Simulation summary

[CCSD(T)//ωB97X-D3(BJ)] dissociation of gaseous TiCl(NH₂)₃ into TiCl(NH₂)₂ and NH₂ (remark: not checked against measurements; some of this molecule's thresholds have a large triples correction): bond dissociation energy at 0 K = 3.73 eV
[PBEsol on r2SCAN geometries] tetragonal Nb₄N₃ (space group I4/mmm, tetragonal), Ru diffusing by the vacancy mechanism, substitutional on the Nb site, paired with V_Nb (remark: not checked against measurements; activation energies built on it missed their lab check): E_m in the (001) plane = 3.20 eV, upper bound on the barrier to 3D long-range migration, E_m = 4.11 eV, peak energy of the highest impurity–vacancy exchange step, measured from the most strongly bound impurity–vacancy pair = 2.42 eV
[r²SCAN] reduced-density amorphous InGaZnO₄ (ρ = 4.75 g cm⁻³), In atom (bonded to 6 O; 3.85 Å from the defect) at interstitial H (charge -1; as H on metal; nearest metals In at 1.7 Å, Zn at 3.2 Å, Ga at 3.4 Å, Ga at 3.7 Å and Zn at 3.8 Å) (remark: not checked against measurements; a learned potential made the glass; usually not the lowest form at this charge; without the cell's charged background, about 0.2 eV higher per unit of positive charge; with the core hole its sign may differ): In 1s binding energy shift in the initial-state approximation, relative to the In mean in the pristine film = -0.12 eV, initial-state In 1s core-level binding energy shift relative to the same atom in the defect-free structure = 0.01 eV
[PBEsol] Si on the Ni site at the (111) twin boundary in MnP-type NiSi, boundary-plane supercell of 1.14 nm² containing one antisite atom (remark: not checked against measurements; the cut leaves faces that lie above the crystal's plain ones): change in interfacial cohesion per antisite atom from the Rice-Wang thermodynamic model (negative = embrittling), antisite atom staying in the site where the cleavage finds it = -0.56 eV
[r²SCAN] rutile SnO₂ (401)[010] symmetric tilt grain boundary (remark: not checked against measurements; a lower structure may exist; the cut leaves faces that lie above the crystal's plain ones): work of separation (W_sep) = 2.25 J/m²
[r²SCAN] monoclinic ordered Hf₀.₅Zr₀.₅O₂ (space group Pc, monoclinic), Al_Zr–C_O center, +3 charge state, polar o-phase, Hf and Zr ordered on alternate (001) planes, O site with O–Zr = 2.04–2.16 Å (×2) and O–Hf = 2.13 Å (×1) (remark: such values missed their lab check): initial-state shift in O 1s core-electron binding energy (ΔCEBE) from its perfect-crystal value, for a single atom 3.4 Å from the defect center = 0.48 eV, initial-state O 1s core-level shift (CLS) in binding energy vs. pristine bulk, mean over 2 atoms 3.6 Å from the defect centre = 0.56 eV, initial-state shift in O 1s core-electron binding energy (ΔCEBE) from its perfect-crystal value, for a single atom 3.8 Å from the defect center = 0.77 eV, initial-state shift in O 1s core-electron binding energy (ΔCEBE) from its perfect-crystal value, for a single atom 3.9 Å from the defect center = 0.39 eV, initial-state shift in O 1s core-electron binding energy (ΔCEBE) from its perfect-crystal value, for a single atom 5.4 Å from the defect center = 0.60 eV
[B2GP-PLYP-D3(BJ)//ωB97X-D3(BJ)] electron-impact cracking of IrOBr gas to IrBr⁺ + O + 2e⁻ (remark: not checked against measurements): thermodynamic threshold energy at 0 K = 14.32 eV
[CCSD(T)//PBE0-D3(BJ)] gas-phase reaction AlH2Ph → AlH2 + Ph (remark: not checked against measurements): enthalpy of bond dissociation at 298 K = 390.0 kJ/mol
[HSE06] m-HfO₂, Si_Hf–Nᵢ center, ground-state structure at each charge state q (remark: not checked against measurements): formation energy change ΔE_form at the VBM for defect charge +1 and a -1.5% hydrostatic change in cell volume = 102 meV, formation energy change ΔE_form at the VBM for defect charge +1 and a +1.5% hydrostatic change in cell volume = -100 meV, E_form(ε_biax = -2%) − E_form(ε_biax = 0), (001) plane, q = +1, E_F = E_V = -166 meV, change in defect formation energy at -1% strain under uniaxial stress along [100], charge state +1, Fermi level at the VBM = 58 meV, change in defect formation energy at +1% strain under uniaxial stress along [100], charge state +1, Fermi level at the VBM = -56 meV
[r²SCAN] amorphous indium-gallium oxide (2:1 In:Ga), O atom (bonded to 4 In; 2.94 Å from the defect) at an O vacancy holding two H (charge 0; as two H on metals; the missing O was bonded to 4 In; nearest metals In at 2.1 Å, In at 2.2 Å, In at 2.6 Å, In at 2.6 Å and In at 3.5 Å) (remark: not checked against measurements; a learned potential made the glass; with the core hole its sign may differ): O 1s binding energy shift in the initial-state approximation, relative to the O mean in the pristine film = 0.01 eV, initial-state O 1s core-level binding energy shift relative to the same atom in the defect-free structure = 0.22 eV
[PBEsol] Σ49 (9-14)[11-2] symmetric tilt grain boundary in bcc Nb (remark: the same calculation in r2SCAN missed its lab check; a lower structure may exist; may depend on the cell's size): E_GB = 1.427 J/m²
[r2SCAN+rVV10] initially bare Si0.5Ge0.5(100), with buckled dimers (p(2×2)), after adsorbing 0.8 HCl per nm², 1.23 nm² cell (remark: one random arrangement of the alloy): back bonds broken per computational cell = 0.0
[ωB97M-V/SMD//B3LYP-D4] aqueous cleavage of the Si-O bond of SiF3-OSi(CH3)3 (a cluster model of a silylated oxide or low-k film) by water, neat H₂O, associative path, 3 added explicit H₂O (remark: this method missed its lab check; the change with temperature is unreliable; a lower path may exist): Gibbs free energy barrier at 80 °C (largest rise from the reactants or any preceding minimum) = 73.6 kJ/mol, base-10 logarithm of the per-bond Eyring rate (s⁻¹) in neat water at 80 °C = 2.0, Gibbs free energy barrier at 160 °C (largest rise from the reactants or any preceding minimum) = 85.5 kJ/mol, base-10 logarithm of the per-bond Eyring rate (s⁻¹) in neat water at 160 °C = 2.6
[HISS] 4H-SiC (space group P6₃mc, hexagonal), Re_Si, hexagonal Si site, spin moment 1 μB in charge state 0 and 0 μB in charge state -1 (remark: this method missed its lab check): acceptor ionization energy (0/−) = 3.04 eV, acceptor level (0/−) below E_c = 0.64 eV
[r2SCAN+rVV10] single Bi atom on free-standing graphene with a divacancy whose rim is decorated with one H on each of its 4 atoms (remark: not checked against measurements): penetration barrier through the sheet from the landing site = 3.80 eV
[PBE0-D3(BJ)//ωB97X-D3(BJ)] dissociative ionization of gaseous CHF₂CF₂CHF₂ by electron impact to give CHF₂CF₂ + CHF₂⁺ + 2 e⁻, parent molecule: 1,1,2,2,3,3-hexafluoropropane: thermodynamic threshold energy at 0 K = 12.49 eV